Calculated properties

rev-vdW-DF2 gives sulfur (S) (space group R-3m) (under 1.5 GPa pressure) a density of states within about 0.2 eV of the Fermi level of 0.314 states/eV per atom and a mean Fermi velocity of 8.509 10⁵ m/s.